{"formula": "IrSi contact on Si (001), with Ga segregation", "xc": "r2SCAN with HSE06 band edges", "remark": "this method failed its lab check", "Schottky barrier Φ_n [eV]": 0.70, "Schottky barrier Φ_p [eV]": 0.42}
{"formula": "YRh contact on InAlP2 (001)", "xc": "r2SCAN with HSE06 band edges", "remark": "this method failed its lab check", "Schottky barrier Φ_n [eV]": 0.81, "Schottky barrier Φ_p [eV]": 1.42}